Compound; Symmetry; Theory; Formation energy per atom [eV per atom]
YMnNi4; No. 216; r²SCAN; -0.32